DFT results

Within r2SCAN, a (012)-oriented InAlBiAs surface in I2₁2₁2₁, #24 is found to have a NH₃ adsorption energy ΔE_ads in the molecular state from r2SCAN of -1.47 eV.
Within r²SCAN+rVV10, ordered SrTe₀.₅S₀.₅ in P4/mmm, #123 is found to have an E_f of -2.16 eV/atom.
Within r2SCAN, Pr₂TeO₆ in P2₁2₁2₁, #19 (remark: 4f moments left out) is found to have a net magnetic moment μ of 0.00 μB/atom.
A neutral Si vacancy in Zn2SiO5 in Imm2 (Si-rich) was studied in r2SCAN, where its ΔEf equals 13.14 eV.
Within the study of adsorption in HSE06 (starting from r²SCAN's structures), a (001)-oriented CaY₂O₄ surface in Pnma, #62 is found to have a HSE06 adsorption energy of F of 0.623 eV.
Within r²SCAN+rVV10, Li₂HgSiO₄ in Pmn2₁, #31 is found to have a shear modulus μ of 42 GPa and a Young's modulus E of 109 GPa.
When ZnGa2Se4 (defect chalcopyrite, I-4) is measured, the density is 5.21 g/cm³ (structure uncertain). Within r²SCAN+rVV10, defect stannite ZnGa2Se4 in I-42m is found to have a density of 5.24 g/cm³ and an energy of cohesion of 3.40 eV/atom.
TlNb₆Se₈ in P3̄, #147 was studied in r²SCAN+rVV10, where its net magnetic moment μ equals 0.00 μB/atom.
PdBr in R3̄m, #166 was studied in r²SCAN+rVV10, where its N(EF) equals 0.432 per eV per atom.
Ca₄₈MnGe₇O₆₄ in Fm3̄m, #225 was studied in r2SCAN (remark: the magnetic order is undecided), where its net magnetic moment μ equals 0.03 μB/atom.
ordered In₀.₅Al₀.₅N in Pna2₁, #33 was studied in the study of doping limits (r²SCAN+rVV10, against HSE06's band edges), where its n-type doping limit (E_CBM − EF) equals -1.34 eV and its lowest Fermi level attainable by p-type doping, referenced to the VBM equals 0.21 eV.
Within r²SCAN+rVV10, zirconium digermanide in Cmcm, #63 is found to have an E_f of -0.66 eV/atom.
Within r2SCAN, the (010) surface of HgIn4Se3 in Pmn21 is found to have an ionization potential of 4.16 eV.
Within r²SCAN+rVV10, AgCuZnGeTe₄ in I4̄, #82 is found to have a shear modulus μ of 21 GPa and a Young's modulus E of 57 GPa.
Within rev-vdW-DF2, Si₂₄PoSe₄₇ in P1, #1 is found to have a volume per atom of 28.0 Å3/atom.
Within r2SCAN, Ti4NbC3N2 in R-3m is found to have a density of 5.72 g/cm³, an E_hull (compound itself excluded from the hull) of 10 meV per atom, an energy of cohesion of 7.08 eV/atom and a N(EF) of 0.29 per eV per atom.